{"compound": "intermediate in the gas-phase exchange of ligands between HfI4 and AlH(CH3)2 to give HfHI3 and Al(CH3)2I", "system": "total spin 0, having both the existing and the new bonds", "method": "PW6B95-D3(BJ)//ωB97X-D3(BJ)", "remark": "not checked against measurements", "enthalpy change from the free reactants at 298 K [kJ/mol]": -103.8}